HSE03 gives a neutral Sb-on-Pt antisite (6-fold site) in CaPt7Sb2P2 (I4/mmm) (24-atom cell) (remark: doubtful: the average over energy may be far from the value at the Fermi level itself, and can even change the other way) a density of states within about 0.4 eV of the Fermi level of 0.318 states/eV per atom.
DFT-r2SCAN predicts that a neutral Si-on-Ag antisite in YAg2Si2 (I4/mmm) (25-atom cell) has a density of states within about 0.4 eV of the Fermi level of 0.275 states/eV per atom.
DFT-PBEsol gives intermetallic Ti2Sn (No. 194) a density of states within about 0.4 eV of the Fermi level of 0.905 states/eV per atom.
optB88-vdW predicts that the point defect Sr_La in intermetallic LaIr2Al3 (No. 191) (1 in 6) has a density of states within about 0.4 eV of the Fermi level of 0.578 states/eV per atom.
r2SCAN+SOC gives the calcium copper platinum germanide Ca2Cu4PtGe3 (No. 115) a density of states within about 0.4 eV of the Fermi level of 0.376 states/eV per atom.
DFT-HSE06 predicts that the neutral point defect V_Al (14-fold site) in intermetallic RuNi4Al5 (No. 83) (30-atom cell) has a density of states within about 0.4 eV of the Fermi level of 0.351 states/eV per atom.
DFT-HSE06 predicts that the point defect Au_Pd in intermetallic PdSn5 (No. 69) (1 in 4) has a density of states within about 0.4 eV of the Fermi level of 0.393 states/eV per atom.
DFT-HSE06 predicts that a neutral Xe interstitial in LaRu (P63/mmc) (32-atom cell) (remark: doubtful) has a density of states within about 0.4 eV of the Fermi level of 0.443 states/eV per atom.
BEEF-vdW gives a neutral Mn-on-Rh antisite in MnRh2TeO8 (P2/m) (24-atom cell) a density of states within about 0.4 eV of the Fermi level of 0.372 states/eV per atom, a spin polarisation near the Fermi level of 25.74 %, a net spin moment of the cell of 9.458 μB and a largest spin moment on one atom of 3.078 μB.
DFT-r2SCAN gives the zirconium nickel germanide ZrNi6Ge6 (No. 162) a density of states within about 0.4 eV of the Fermi level of 0.595 states/eV per atom.
r2SCAN+rVV10 predicts that NbCrS5 (P21/m) has a density of states within about 0.4 eV of the Fermi level of 0.260 states/eV per atom, a spin polarisation near the Fermi level of 54.01 % and a largest spin moment on one atom of 2.696 μB.
DFT (LDA) gives the point defect Al_Pt in orthorhombic PtSi (No. 62) (1 in 16) (remark: doubtful) a density of states within about 0.4 eV of the Fermi level of 0.270 states/eV per atom.
optB88-vdW gives cubic Laves phase Al2La a density of states within about 0.4 eV of the Fermi level of 0.632 states/eV per atom.
DFT-HSE06 predicts that the point defect Hf_Y in intermetallic MgYScAl (No. 216) (1 in 8) has a density of states within about 0.4 eV of the Fermi level of 0.467 states/eV per atom.
r2SCAN+D3(BJ)-ATM gives the rhodium aluminum silicide Rh2Al2Si (No. 164) a density of states within about 0.4 eV of the Fermi level of 0.369 states/eV per atom.
N12 predicts that the point defect N_C (site 4 of 4) in tantalum vanadium carbide Ta7VC8 (No. 2) (1 in 16) has a density of states within about 0.4 eV of the Fermi level of 0.344 states/eV per atom.
DFT-r2SCAN predicts that a neutral Sr vacancy (16-fold site) in SrPd2Ga (R-3m) (48-atom cell) has a density of states within about 0.4 eV of the Fermi level of 0.390 states/eV per atom.
MS-PBEl predicts that intermetallic AuCuIn (No. 107) has a density of states within about 0.4 eV of the Fermi level of 0.294 states/eV per atom.
DFT-PBEsol predicts that the neutral point defect V_Ta (site 3 of 5) in Nb3Ta5C2N2 (No. 156) (48-atom cell) has a density of states within about 0.4 eV of the Fermi level of 0.408 states/eV per atom.
revTPSS gives Al3Ti3Si2C4 (No. 164) a density of states within about 0.4 eV of the Fermi level of 0.273 states/eV per atom.
AM05 gives ScBiSe (P4/nmm) a density of states within about 0.4 eV of the Fermi level of 0.539 states/eV per atom.
r2SCAN+SOC predicts that a neutral Rh-on-Al antisite (8-fold site) in Rh5CuAl4 (P4/mmm) (40-atom cell) has a density of states within about 0.4 eV of the Fermi level of 0.482 states/eV per atom.
DFT-HSE06 predicts that the point defect S_C (site 2 of 2) in Hf8C3N2 (No. 12) (1 in 6) has a density of states within about 0.4 eV of the Fermi level of 0.358 states/eV per atom.
DFT-r2SCAN gives the neutral point defect Ta_Nb in titanium tantalum niobium carbide TiTa2NbC3 (No. 160) (28-atom cell) a density of states within about 0.4 eV of the Fermi level of 0.453 states/eV per atom.
DFT-r2SCAN predicts that the neutral point defect V_Mo in intermetallic TiNbMo2Al12 (No. 139) (32-atom cell) has a density of states within about 0.4 eV of the Fermi level of 0.251 states/eV per atom.
r2SCAN+SOC gives the calcium platinum oxide CaPt2O4 (No. 131) a density of states within about 0.4 eV of the Fermi level of 0.524 states/eV per atom.
SCAN+rVV10 predicts that the neutral point defect V_La in intermetallic La2Pd2Cu (No. 71) (40-atom cell) has a density of states within about 0.4 eV of the Fermi level of 0.665 states/eV per atom.
DFT-PBEsol predicts that IrCoPbO6 (P312) has a density of states within about 0.4 eV of the Fermi level of 0.666 states/eV per atom.
TM gives intermetallic HfNb2Mo8 (No. 12) a density of states within about 0.4 eV of the Fermi level of 0.604 states/eV per atom.
DFT-PBEsol predicts that Pd4Ru4Sb3As (No. 215) has a density of states within about 0.4 eV of the Fermi level of 0.578 states/eV per atom, a shear modulus (Hill average) of 53.38 GPa, a Young's modulus (Hill average) of 145.2 GPa, a highest zone-centre vibration of the computed cell of 251.0 cm⁻¹, an energy of mixing from RuPdSb and RuPdAs in the F-43m structure of 5.301 meV/atom and a Poisson's ratio (Hill average) of 0.360.
BEEF-vdW gives As substituting for S in a sheet of Cu2VS4 (1 in 16) a density of states within about 0.4 eV of the Fermi level of 0.376 states/eV per atom.
rVV10 gives intermetallic HfFe2Ni3 (No. 44) a density of states within about 0.4 eV of the Fermi level of 0.999 states/eV per atom, a spin polarisation near the Fermi level of -46.38 % and a largest spin moment on one atom of 2.151 μB.